DFT results

We ran r2SCAN+rVV10 on MnLaSbN (P4/nmm) and found that its maximum atomic magnetic moment μ$_{max}$ is 3.98 μ_B, its magnetization is 0.00 T, its modulus of the electron spin polarization P(E$_F$) is 0.0 % and its energy by which FM order is favored over the best competing order is -104 meV per magnetic atom.

When NiCuBr$_3$Cl (Pc) is calculated with r2SCAN+U+rVV10, the maximum atomic magnetic moment μ$_{max}$ is 1.64 μ_B, the magnetization is 0.00 T and the energy by which FM order is favored over the best competing order is -4 meV per magnetic atom.